{"formula": "ScInF6", "sg": "No. 13", "case": "(001) face, against: InP", "xc": "DFT-r2SCAN", "IE (semilocal DFT) [eV]": 11.16, "χ (semilocal DFT) [eV]": 4.73}
{"formula": "cubic cesium silver indium chloride", "case": "(100) face", "xc": "r2SCAN+rVV10", "IE (semilocal DFT) [eV]": 6.08, "χ (semilocal DFT) [eV]": 4.54}
{"formula": "Al2WO6", "sg": "No. 162", "case": "(11-20) face", "xc": "r2SCAN+rVV10", "IE (semilocal DFT) [eV]": 8.11, "χ (semilocal DFT) [eV]": 5.29}
{"formula": "PbPtF6", "sg": "No. 148", "case": "(11-20) face", "xc": "r2SCAN+rVV10", "IE (semilocal DFT) [eV]": 8.59, "χ (semilocal DFT) [eV]": 6.04}
{"formula": "PbGe3O6", "sg": "P-3", "case": "(0001) surface", "xc": "r2SCAN+rVV10", "IE (semilocal DFT) [eV]": 4.06, "χ (semilocal DFT) [eV]": 1.57}
{"formula": "Be4AsTe2I", "sg": "No. 82", "case": "(102) face", "xc": "r2SCAN+rVV10", "IE (semilocal DFT) [eV]": 5.52, "χ (semilocal DFT) [eV]": 3.65}
{"formula": "Ga2UO6", "sg": "No. 162", "case": "(10-11) face", "xc": "r2SCAN+rVV10", "IE (semilocal DFT) [eV]": 8.36, "χ (semilocal DFT) [eV]": 6.65}
{"formula": "lutetium tantalate", "sg": "No. 88", "case": "(112) face, against: SiC", "xc": "DFT-r2SCAN", "IE (semilocal DFT) [eV]": 7.95, "χ (semilocal DFT) [eV]": 3.08}